Crystal	Space group	measured	Functional	Result
orthorhombic Sm₂TiO₅	-	-	r2SCAN	theoretical density 6.24 g/cm3; ΔE vs. competing phases -25 meV atom⁻¹
Cs₇CaTe₅F₂₃	P1̄, No. 2	-	r2SCAN+rVV10	theoretical density 4.06 g/cm3; ΔE vs. competing phases 143 meV atom⁻¹; atomization energy per atom 3.71 eV per atom
tricalcium dinitride (Ca₃N₂)	P3̄m1, No. 164	Ca3N2 (γ): density 2.63 g/cm³ (X-ray)	r2SCAN	theoretical density 2.88 g/cm3; atomization energy per atom 4.04 eV per atom
Ba3GaN3	P21/c	-	r2SCAN+rVV10	theoretical density 6.31 g/cm3; ΔE vs. competing phases 19 meV atom⁻¹; atomization energy per atom 4.18 eV per atom